Computed values

Task: estimate the r2SCAN+rVV10 result for initially bare tetragonal SrTiO3(001), TiO2-ended, after replacing 5.0 O per nm² by 2 Cl each (1.21 nm² cell) (remark: a rebuilt layer, which a real surface needn't reach; from a provisional projection).
Answer: avg. Cl–Ti ICOHP, added Cl bonded to 2 Sr and 1 Ti -2.88 eV, ICOBI Cl–Ti bond order averaged over added Cl with 2 Sr and 1 Ti neighbors 0.49, mean Cl–Sr bond ICOHP for added Cl coordinated by 2 Sr and 1 Ti atoms -0.85 eV and mean Cl-Sr bond order ICOBI for added Cl bonded to 2 Sr and 1 Ti 0.11